[r²SCAN+rVV10] orthorhombic V3B4(001) grown on zinc-blende AlSb(110) (remark: this method failed a lab check: work of separation): separation work = 2.80 J m-2
[r²SCAN+rVV10] tetragonal W5Si3(101) grown on orthorhombic BaSiO3(001) (remark: this method failed a lab check: work of separation): separation work = 1.48 J m-2